rhombohedral ordered Mg0.8Zn0.2O (R-3m) by MACE-MPA-0 (machine-learned potential) → lowest zone-center optical phonon frequency (negative if imaginary) 102.8 cm^-1
tetragonal Nb5W3 (P4/mmm) by GGA-PBEsol → lowest zone-center optical phonon frequency (negative if imaginary) 48.28 cm^-1, 300 K lattice-scattering resistivity in the basal plane 6.933 μΩ-cm, phonon-limited electrical resistivity ρ_c at 300 K 10.61 μΩ-cm, e-ph coupling constant 0.462, conduction-electron mean free path at 300 K 9.427 nm
orthorhombic Eu2AgMg (Amm2) by GGA-PBEsol → lowest zone-center optical phonon frequency (negative if imaginary) 65.26 cm^-1
rutile SnO2 (P42/mnm), at 4.5 GPa by DFT-LDA → lowest zone-center optical phonon frequency (negative if imaginary) 71.41 cm^-1
tetragonal ordered Mg0.2Cd0.8Te (I-4m2), -2% biaxial strain in the (001) plane by r²SCAN → lowest zone-center optical phonon frequency (negative if imaginary) 28.68 cm^-1
monoclinic Mg3CdSSeTe2 (Cm), at 2 GPa by GGA-PBEsol → lowest zone-center optical phonon frequency (negative if imaginary) 46.93 cm^-1, direction-averaged optical dielectric constant 5.730, isotropically averaged refractive index n(λ → ∞) 2.394
monoclinic BaSrCaB2O6 (Cm) by r2SCAN+D3(BJ) → lowest zone-center optical phonon frequency (negative if imaginary) 93.16 cm^-1, direction-averaged optical dielectric constant 3.143, isotropically averaged refractive index n(λ → ∞) 1.773
rhombohedral ordered SnS0.6Se0.4 (R-3m), on the lattice of Pb5S3Se2 by GGA-PBEsol → lowest zone-center optical phonon frequency (negative if imaginary) -73.42 cm^-1